DFT results

Formula & Symmetry & Case & Theory & Remark & Result \\
\hline
Tl$_2$TiF$_6$ & P$\bar{3}$m1, No. 164 & - & GW (G₀W₀@PBE) & - & calculated band-gap energy 6.97 eV \\
ordered Ta$_{0.5}$Nb$_{0.5}$P & Cm, No. 8 & substitutional Ge on the P site (site 3 of 6), 1 in 18 & GGA-PBEsol & - & density of states within about 0.4 eV of the Fermi energy 0.291 states/eV per atom \\
rock-salt CsCl & - & (001) surface plane, 13.8 Å film & GGA-PBEsol & - & surface formation energy 0.10 J/m² \\
WMo & Cmmm & (010) surface, 6.7 Å film & GGA-PBE & - & surface formation energy 3.11 J/m² \\
SnGeO4 & Cmmm & neutral Ge vacancy, 24-atom cell & GGA-PBE & - & total spin magnetic moment of the cell 3.998 Bohr magnetons; maximum spin magnetic moment on a single atom 0.345 Bohr magnetons \\
BaLa$_2$Cl$_8$ & C2/m, No. 12 & (100) surface plane, 12.6 Å film & MACE-MPA-0 (machine-learned potential) & - & surface formation energy 0.15 J/m² \\
Hf$_2$Zr$_2$MoC$_5$ & R$\bar{3}$m, No. 166 & neutral Hf vacancy defect, 30-atom cell & GGA-PBE & - & density of states within about 0.4 eV of the Fermi energy 0.283 states/eV per atom \\
La2FeAlO6 & R-3 & - & GGA-PBE & not the ground state & minimum optical phonon frequency ω$_{min}$ at the Γ point (imaginary modes negative) 16.34 cm-1 \\
Cd3Hg2Te5 & I-4m2 & - & GGA-PBEsol & - & volume per atom 34.6 Å^3/atom \\
Y$_2$AlSi$_2$ & Immm, No. 71 & (100) surface plane, 6.1 Å film & GGA-PBE & doubtful: it includes the strain energy of another functional's geometry & surface formation energy 1.41 J/m² \\
Cd$_3$SeS$_2$ & Imm2, No. 44 & substitutional As on the S site, 1 in 10 & DFT-LDA & - & calculated max. energy gap near E$_F$ 0.410 eV; calculated energy separation between the highest filled and lowest empty states 0.000 eV \\
Zr2NbCN2 & Imm2 & (010) surface, 9.1 Å film & r2SCAN meta-GGA & - & E$_{vac}$ − E$_F$ 2.59 eV \\